Q: What does harmonic transition-state theory on RPBE//rev-vdW-DF2 give for the reaction SiH2Cl2* → SiH2Cl* + Cl* on Si-terminated CoSi2(111) precovered with 6.3 CH2CHCH2 per nm² (1.12 nm² cell) (remark: the layer rearranges into a higher form than its reference, and a lower one may exist; the search may have missed a lower arrangement of the layer; only an estimate, as no saddle converged)?
A: The log10 of the reactive sticking coefficient at 300 °C, neglecting site blocking by the layer is -82.4.

Task: estimate the RPBE on rescaled r2SCAN geometries result for an extra N atom in amorphous W2N (mean over cells, most stable site half filled in equilibrium with ideal N2 gas) (remark: not checked against measurements; the glass itself settled at a site, which makes this unsure; a learned potential made the glass).
Answer: log10 of the gas pressure in bar at 25 °C -20.7, log10 of the gas pressure in bar at 100 °C -14.7 and log10 of the gas pressure in bar at 400 °C -4.1